First-principles data

GdTiSbO<sub>6</sub> in Pna2<sub>1</sub>, orthorhombic, metal: Li
functional: r2SCAN
reduction potential vs. Li: 2.47 V
specific capacity for the first step of reduction by lithium: 112 mAh/g